Calculated properties

PBE0-D3(BJ)/SMD//B3LYP-D4 predicts that the OH⁻-induced splitting of the Si–N bond of the water-solvated silicon nitride cluster Si(NH2)(OH)2-NHSiH3 (associative pathway, 3 additional explicit waters, etchant concentration 1 mol/L) (remark: this method missed its lab check) has a reactant-complex free energy at 25 °C, referenced to the free reactants of -1.5 kJ mol⁻¹, a Gibbs energy of activation Δ‡G for TS1 measured from the isolated reactants (formation of the Si-O bond, 25 °C) of 48.9 kJ mol⁻¹, a Gibbs energy change from the separated reactants to the first intermediate (adduct) at 25 °C of 23.8 kJ mol⁻¹, a relative Gibbs energy of TS2 (hydrogen transfer, 25 °C, separated reactants as zero) of 36.5 kJ mol⁻¹, a ΔG(IM2) relative to isolated reactants (adduct, T = 25 °C) of 9.9 kJ mol⁻¹ and a Gibbs free energy change at 25 °C from the isolated reactants to the third transition state (transfer of hydrogen) of 9.3 kJ mol⁻¹.

PBE0-D3(BJ) predicts that gaseous [La(OMe)3]2 has a dipole moment of 0.49 D, an ε_HOMO of -7.00 eV, a theoretical E_LUMO − E_HOMO of 6.09 eV, a zero-point correction of 639.2 kJ mol⁻¹, a S°_298 of 806 J/(mol K) and a strongest IR band position (harmonic) of 1159 cm⁻¹.

r2SCAN+rVV10//rev-vdW-DF2 predicts that the reaction AlBr3* → AlBr2* + Br* on W(110) (remark: the same calculation in rev-vdW-DF2 missed its lab check) has an energy of the activated complex relative to the reactant in the gas phase of -3.13 eV.

PBE0-D3(BJ)/SMD//B3LYP-D4 gives Si-O bond breaking by H2SO4(aq) in SiO2 modeled as a Si(OSiH3)2F-OSiH3 cluster (associative mechanism, 3 additional explicit waters, preformed etchant complex at 1 mol/L) (remark: this method missed its lab check; in ωB97M-V/SMD it lies below a neighboring minimum, so is no barrier from that side) a relative Gibbs energy of TS2 (hydrogen transfer, 25 °C, separated reactants as zero) of 73.4 kJ mol⁻¹ and a ΔG(TS3, Si–O cleavage) vs. separated reactants at 25 °C of 75.7 kJ mol⁻¹.

r2SCAN on r2SCAN+rVV10 geometries gives a Cl atom (bonded to Mo, and to 2 Ru of the surface) of intact adsorbed MoOCl4 on Ru(0001) surface with a 1/4 ML p(2×2) oxygen adlayer in hcp hollow sites (areal coverage of 0.99 per square nanometer) (remark: at best metastable, as a reacted form is lower) a ground-state Bader charge of Cl of -0.43 e, an atoms-in-molecules (AIM) charge on Cl with the core vacancy present and its charge counted of 0.00 e and a Bader electrons gained by the adsorbate upon core-hole creation (overestimates the charge transfer) of 0.68.

ωB97M-V//ωB97X-D3(BJ) gives the gas-phase dissociation MoH2Cl4⁺ (in loosely held pieces) → MoH2Cl3 + Cl⁺ (remark: not checked against measurements) an energy of dissociation at 0 K of 7.49 eV.

DFT-r2SCAN predicts that tetragonal (P42/nmc) Hf0.5Zr0.5O2 with Si on 6.25% of the cation sites (clamped to the polar phase's (001) plane at 0% biaxial strain, in its own lowest orientation, one quasi-random Hf15Zr15Si2O64 cell) (remark: the same calculation in r2SCAN+rVV10 missed its lab check; the monoclinic phase is strongly distorted; the tetragonal cell is distorted, and is tetragonal only on average) has a total energy referenced to the monoclinic film of 8.3 meV per formula unit.

HSE06 ΔSCF on r2SCAN+rVV10 geometries predicts that a Ru atom (in C8H8O2Ru; bonded to 6 C, and to O of the surface) of the adsorbed product of the step Ru(chd)(CO)3 → Ru(chd)(CO)2* + CO (chd = 1,3-cyclohexadiene) on hydroxylated monoclinic HfO2(-111), with 2.3 terminal OH and 2.3 bridging OH per nm² (coverage 0.76 per nm²) (remark: not checked against measurements; the product may have lower forms; less sure for a transition metal in a compound) has a core-level Ru 3d5/2 binding-energy shift (relative to Ru bonded to 7 C in gaseous Ru(chd)(CO)3) of -1.06 eV.

ωB97M-V/SMD//B3LYP-D4 with 12 explicit outer waters gives [Sn(C6H4O2)(OH)2(H2O)2] dissolved in water (octahedral, singlet, ligand bound by 2 phenolic O; ligand, in any protonation state: catecholate) a total IAO charge on the outer water molecules of 0.03 e.

dielectric-dependent range-separated hybrid r2SCAN gives freestanding 1T-ZrS2 monolayer with one S adatom a thermodynamically stable charge state with the Fermi level at mid-gap of 0.00 e, a largest stable q (signed) of 2 e and a stable charge state, min. of -2 e.

PBE0-D3(BJ)//ωB97X-D3(BJ) gives the gas-phase dissociative electron attachment e⁻ + TaMe3 → TaMe2⁻ + CH3 (remark: not checked against measurements; a ground state's spin is unsure) a minimum energy thermochemically required for the reaction at 0 K of 2.67 eV.

r2SCAN + harmonic transition-state theory gives an N DB with two Si back bonds near the Si3N4/(001) Si interface (1.6 Å into the amorphous Si3N4 from interface 2, total charge +1, reaction: N-H → bare N + H in a nearby bond) (remark: one path at one site in one model; the atom ends bonded to another, not bare; a carrier stays in the bands, so the reacting atoms have another charge; only H's modes are counted, with one too many at the saddle; no tunnelling; not checked against measurements) a reverse H/D kinetic isotope effect at 125 °C of 1.7 and a reverse H/D kinetic isotope effect at 400 °C of 1.3.

PBE0-D3(BJ)//ωB97X-D3(BJ) gives the oxidative addition (OA) of gaseous CH4 to gaseous Ir(acac)(CO)2 giving gaseous IrH(acac)(CH3)(CO)2 (acac: acetylacetonate) (remark: the same calculation in ωB97M-V missed its lab check on activation energies) a singlet TS enthalpy relative to isolated reactants (T = 298 K) of 163.4 kJ mol⁻¹.

HISS gives the F_O defect in a-In-Ga-Zn-O with a cation ratio of In:Ga:Zn = 3:1:1 (where the removed O had bonds to Ga (1.86 Å), Zn (2.06 Å) and In (2.34 and 2.48 Å)) (remark: a learned potential made the glass; not checked against measurements; one site in one model) an incorporation energy of ½F2 into the O vacancy (initial charge 0, final charge +1, Fermi energy at the CBM, negative if exothermic) of -5.45 eV and an incorporation energy of ½F2 into the O vacancy (initial charge +2, final charge +1, Fermi energy at the CBM, negative if exothermic) of -3.96 eV.

r2SCAN+rVV10 predicts that isolated Zr atom on a suspended pristine 1H-WS2 monolayer (adsorbed state, relaxed) has a net Bader charge of Zr of 1.09 e, an atomic moment of zirconium by Hirshfeld analysis of 2.11 Bohr magnetons, a net spin moment of 4 Bohr magnetons, a shortest zirconium–sulfur distance of 2.48 angstrom and a shortest zirconium–tungsten distance of 3.21 angstrom.

DFT-r2SCAN gives nitrogen-site germanium (Ge_N) in beta-Si3N4 (space group P63/m, #176) (nitrogen site having 3 silicon neighbours, mean distance 1.74 Å, excess of spin-up over spin-down worth 1 μB at charge -2 and 0 μB at charge -3) (remark: it has rearranged away from the named sites; one charge is never the lowest (negative U); such values missed their lab check) a luminescence band width at 0 K for capture of a hole by the defect with charge -3 of 0.78 eV.

r2SCAN+rVV10//rev-vdW-DF2 gives RuB2 (space group Pmmn) (remark: not checked against measurements; has imaginary modes) a ΔH_f(298 K), harmonic approximation of -0.323 eV atom⁻¹.

PBE0-D3(BJ)//ωB97X-D3(BJ) predicts that the gas-phase ion-pair formation e⁻ + NbF4(NHMe) → NbF4⁻ + NHMe⁺ (rearranged) + e⁻ (remark: not checked against measurements) has a minimum energy thermochemically required for the reaction at 0 K of 7.93 eV.

transition-state theory with Eckart tunneling on CCSD(T)//ωB97X-D3(BJ) gives the gas-phase abstraction NbCl5 + H → NbCl4 + HCl (remark: not checked against measurements; its basis overbinds saddles with such heavy atoms, so the barrier is probably too low) a log10(k_∞/cm³ molecule⁻¹ s⁻¹) at 100 °C of -12.3, a log10(k_∞/cm³ molecule⁻¹ s⁻¹) at 200 °C of -11.8, a log10(k_∞/cm³ molecule⁻¹ s⁻¹) at 300 °C of -11.4 and a log10(k_∞/cm³ molecule⁻¹ s⁻¹) at 400 °C of -11.1.

ωB97M-V/SMD//B3LYP-D4 predicts that the aqueous reaction of H2SO4 with Si(NHSiH3)2F–NHSiH3 (a molecular model of silicon nitride) to cleave the Si–N linkage (3 additional explicit water molecules, 1 M preassociated etchant, alternative associative pathway, not the lowest path found) (remark: this method missed its lab check; ωB97M-V's Si-N barriers are far below those from measured etch rates) has a Gibbs free energy barrier at 25 °C (largest rise from the reactants or any preceding minimum) of 41.6 kJ mol⁻¹.

HSE06-D3//r2SCAN+rVV10 gives Sn(NMe2)4 adsorbed on Si0.5Ge0.5(100)-(2×1), with one H on each dimer atom (not dissociated, surface concentration 0.82E14 cm-2) (remark: not checked against measurements; one random arrangement of the alloy; at best metastable, as a reacted form is lower in r2SCAN+rVV10) a binding energy to the surface (negative if bound) of -0.84 eV.

DFT-r2SCAN predicts that wurtzite GaN alloyed with Zn and Zr at 16.7% and 16.7% of the cation sites, respectively (stress-free, Ga32Zn8Zr8N48 SQS supercell, one configuration, monodomain) (remark: the same calculation in r2SCAN+rVV10 missed its lab check) has a piezoelectric tensor component d33 of 9.2 pm/V, a piezoelectric tensor component d31 of -3.6 pm/V, a piezoelectric tensor component d15 of -3.4 pm/V and an effective piezoelectric coefficient d33,f of a clamped film along c of 6.23 pm/V.

ωB97X-D3(BJ) gives gaseous Sn(vinyl)3 (name: trivinyltin) a Sn–C interatomic distance (central atom to ligand) of 2.133 angstrom and an angle between two Sn–C bonds of 108 °.

LAK on r2SCAN geometries predicts that an O atom (bonded to 3 In; to 4 In without the defect; 2.81 Å from the defect) at an O vacancy holding one H (charge -1; as H on metal; the missing O was bonded to 1 In and 2 Ga; nearest metals Ga at 1.8 Å, In at 2.0 Å, Ga at 2.7 Å, Ga at 3.0 Å and Ga at 3.5 Å) in a-InGaO (In:Ga = 3:1) (remark: such values missed their lab check; a learned potential made the glass; it may ionize in a larger cell; metals trap two of the electrons, and in HSE06 such forms are almost never as stable as charge +1) has a ¹⁷O quadrupole coupling constant (C_Q) of 2.96 MHz.

ωB97M-V//PBE0-D3(BJ) gives the gas-phase reaction [AlH2F]2 → 2 AlH2F (remark: not checked against measurements) a 298 K dissociation enthalpy of 180.6 kJ mol⁻¹, a ΔG_rxn at 298 K and 1 bar of 128 kJ mol⁻¹, a ΔG_rxn at 500 K and 1 bar of 93 kJ mol⁻¹ and a ΔG_rxn at 700 K and 1 bar of 60 kJ mol⁻¹.

scalar-relativistic MP2 predicts that an isolated system of one neutral rhodium atom and one neutral hafnium atom (state: lowest found, energy reference: free atoms) (remark: not checked against measurements; lacks spin-orbit coupling, which matters here; far from CCSD(T), as second order isn't enough) has an E_int at R = 1.4 Å of 20.66 eV, an E_int at R = 1.5 Å of 8.484 eV, an E_int at R = 1.6 Å of 1.046 eV, an E_int at R = 1.8 Å of -5.872 eV and an E_int at R = 2 Å of -7.510 eV.

transition-state theory on ωB97M-V//r2SCAN+rVV10 gives the reaction [CH3O3S]* + Mo(CO)6 → [CH3O3S]Mo(CO)5* + CO at a full inhibitor layer of methanesulfonic acid (bound by MeSO3H + OH* → CH3SO3* + H2O; 3.6 per nm²) on amorphous Al2O3 with 7.2 OH per nm² (1.11 nm² cell, gas at 10 Pa) (remark: not checked against measurements; one patch of a glass that a learned potential made; the slab has a lower form; with estimated vibrations) an Arrhenius E_a of the reaction from the adsorbed state at 250 °C of 1.43 eV, a log10[k(250 °C)/s⁻¹] for the adsorbed precursor state reacting of -0.3, a log10(k_rev/s⁻¹) at 250 °C of 7.4, an Arrhenius activation energy for desorption of the gaseous product at 250 °C of 0.16 eV, a log10 of the first-order rate constant for desorption of the gaseous product in s⁻¹ at 250 °C of 13.0 and a log10 γ (γ = reaction probability per collision) at 250 °C of -11.9.

scalar-relativistic r2SCAN predicts that an isolated system of one neutral chlorine atom and one neutral strontium atom (lowest-lying state found, taken as positive with the positive pole at Sr) has a dipole moment μ at an interatomic distance of 1.1 Å of 0.98 D, a dipole moment μ at an interatomic distance of 1.2 Å of 0.79 D, a dipole moment μ at an interatomic distance of 1.3 Å of -0.97 D, a dipole moment μ at an interatomic distance of 1.4 Å of 0.01 D, a dipole moment μ at an interatomic distance of 1.5 Å of 0.38 D and a dipole moment μ at an interatomic distance of 1.6 Å of 1.01 D.

r2SCAN+rVV10 predicts that Ru_3 cluster on an h-BN monolayer (most favorable adsorption geometry found, cluster unreacted with the surface) (remark: this method missed its lab check) has an energy gain per atom on clustering of isolated adatoms (positive if clustering is favorable) of 1.76 eV, an energy cost of splitting off one atom as an isolated adatom of 3.10 eV, an E/atom above the bulk metal of 4.02 eV and a binding energy per atom relative to free atoms (positive = bound) of 2.65 eV.

LAK on r2SCAN geometries predicts that an O atom (bonded to 2 In, 1 Ga and 1 Zn; 3.37 Å from the defect) at interstitial H (charge -1; as a hydroxyl; nearest metals Zn at 2.3 Å, In at 2.5 Å, In at 2.6 Å, In at 2.7 Å and In at 2.9 Å) in a-InGaZnO4 model prepared by cooling at 270 K/ps (remark: such values missed their lab check; a learned potential made the glass; metals trap two of the electrons, and in HSE06 such forms are almost never as stable as charge +1) has a ¹⁷O quadrupole coupling constant (C_Q) of 1.98 MHz.

r2SCAN on r2SCAN+rVV10 geometries predicts that a surface Co atom (bonded to 9 Co, and to Cl of the adsorbate; 0.1 Å above the adsorbate-free surface's top heavy atom; one of 3 alike) beside reacted HCl (split into Cl (on Co) and H (on Co)) on bare Co(0001) (coverage 1.19 per nm²) (remark: other products may be lower) has a ground-state Bader charge of Co of 0.12 e, an atoms-in-molecules (AIM) charge on Co with the core vacancy present and its charge counted of 0.00 e, a Co local magnetic moment (spin part, ground state) of 1.84 Bohr magnetons and a Co atomic spin moment (core-hole state) of 0.52 Bohr magnetons.

r2SCAN ΔSCF gives an O atom (of a hydroxyl; neighbours Zn at 1.94 Å (which has 4 O), Zn at 2.11 Å (4 O), In at 2.30 Å (6 O); H at 0.975 Å; 0.98 Å from the defect) at interstitial H (charge +1; as a hydroxyl; nearest metals Zn at 2.3 Å, Zn at 2.5 Å, Zn at 2.5 Å, In at 2.6 Å and In at 2.7 Å) in a-InGaZnO (In:Ga:Zn = 3:1:2) (remark: a learned potential made the glass; without the cell's charged background, about 0.2 eV higher per unit of positive charge) a ΔE_B(O 1s) with respect to the pristine-film O average of 1.96 eV.